First-principles data

According to r²SCAN, a nitrogen–nitrogen defect pair (NO–NO) in alpha-alumina (charge 0, C1 symmetry, atom: the other of the defect's two N, with 1 N and 3 Al as neighbours) has an on-site force constant along the stiffest axis (all other atoms fixed) of 31.6 eV/Å², a second-largest eigenvalue of the single-atom Hessian (all other atoms frozen) of 23.2 eV/Å² and a minimum principal value of the onsite force-constant tensor Φ_ii (all other atoms clamped) of 10.7 eV/Å².
At the r²SCAN level, a carbon–carbon defect pair (Cᵢ–Cᵢ) in diamond cubic silicon (charge -1, C2h symmetry, atom: the defect's C with the longer distance to its nearest Si, with 3 Si as neighbours) shows an on-site force constant along the stiffest axis (all other atoms fixed) of 45.1 eV/Å², a second-largest eigenvalue of the single-atom Hessian (all other atoms frozen) of 16.6 eV/Å² and a minimum principal value of the onsite force-constant tensor Φ_ii (all other atoms clamped) of 3.91 eV/Å².
According to r²SCAN, a nitrogen–phosphorus defect pair (Nᵢ–P_Si) in 4H-silicon carbide (4H polytype, charge 0, Cs symmetry, atom: the defect's P, with 1 N and 3 C as neighbours) has an on-site force constant along the stiffest axis (all other atoms fixed) of 55.9 eV/Å², a second-largest eigenvalue of the single-atom Hessian (all other atoms frozen) of 30.5 eV/Å² and a minimum principal value of the onsite force-constant tensor Φ_ii (all other atoms clamped) of 30.4 eV/Å².
At the r²SCAN level, a nitrogen–indium defect pair (NO–InHf) in m-hafnium oxide (charge +4, at a 3-fold site of O, C1 symmetry, atom: the defect's N, with 2 O and 2 Hf as neighbours) (remark: the structure may be metastable in r2SCAN) shows an on-site force constant along the stiffest axis (all other atoms fixed) of 57.2 eV/Å², a second-largest eigenvalue of the single-atom Hessian (all other atoms frozen) of 47.8 eV/Å² and a minimum principal value of the onsite force-constant tensor Φ_ii (all other atoms clamped) of 11.0 eV/Å².
At the r²SCAN level, a hydrogen–arsenic defect pair (Hᵢ–As_N) in wurtzite gallium nitride (P6₃mc, No. 186) (charge +1, Cs symmetry, atom: the defect's H, with 1 N and 1 Ga as neighbours) shows an on-site force constant along the stiffest axis (all other atoms fixed) of 34.2 eV/Å², a second-largest eigenvalue of the single-atom Hessian (all other atoms frozen) of 4.63 eV/Å², a minimum principal value of the onsite force-constant tensor Φ_ii (all other atoms clamped) of 2.24 eV/Å² and a ΔZPE (H − D, harmonic approximation) of 87 meV.
According to r²SCAN, an oxygen–oxygen defect pair (Oᵢ–O_N) in β-silicon nitride (charge 0, Cs symmetry, atom: the defect's O with the shorter distance to its nearest Si, with 1 Si as neighbours) has an on-site force constant along the stiffest axis (all other atoms fixed) of 32.6 eV/Å², a second-largest eigenvalue of the single-atom Hessian (all other atoms frozen) of 6.03 eV/Å² and a minimum principal value of the onsite force-constant tensor Φ_ii (all other atoms clamped) of 3.75 eV/Å².
According to r²SCAN, an oxygen–phosphorus defect pair (Oᵢ–P_Si) in low quartz (silica) (charge +1, C1 symmetry, atom: the defect's O, with 1 O and 1 P as neighbours) has an on-site force constant along the stiffest axis (all other atoms fixed) of 41.5 eV/Å², a second-largest eigenvalue of the single-atom Hessian (all other atoms frozen) of 25.2 eV/Å² and a minimum principal value of the onsite force-constant tensor Φ_ii (all other atoms clamped) of 5.97 eV/Å².
At the r²SCAN level, an oxygen self-interstitial (Oᵢ) in wurtzite zinc oxide (P6₃mc, No. 186) (charge 0, C1 but nearly Cs symmetry, atom: the defect's O, with 1 O and 2 Zn as neighbours) shows an on-site force constant along the stiffest axis (all other atoms fixed) of 27.5 eV/Å², a second-largest eigenvalue of the single-atom Hessian (all other atoms frozen) of 17.7 eV/Å² and a minimum principal value of the onsite force-constant tensor Φ_ii (all other atoms clamped) of 2.23 eV/Å².